HfZrO$_4$ (HZO) (Pc), ($\mathrm{F_{O}}$ + $\mathrm{F_{O}}$) complex, ordered phase of the alloy, minimum-energy defect configuration at each q; HSE06 (remark: not checked against measurements); lowest principal value of the elastic dipole tensor for q = -2, E$_F$ = E$_{VBM}$ (positive = expansive): -3.8 eV; median eigenvalue of P$_{ij}$ for q = -2 and E$_F$ = E$_v$ (positive = lattice expansion): 9.1 eV; highest principal component of the elastic dipole tensor, P$_{max}$ (charge state -2, Fermi level at the valence band maximum, positive for expansion of the host): 18.7 eV